Computed values

DFT (PBE) gives Fe5CoRhPd3 (P4mm) a volume per atom of 13.3 A^3/atom.